Calculated properties

RuFe2Ni (space group P4/mmm), at 15 GPa / DFT-LDA / net magnetic moment μ 1.13 μ_B/atom
VSnS4 (space group P-3m1), +2% uniaxial strain along [1-100] / PBE+D3(BJ) / net magnetic moment μ 0.17 μ_B/atom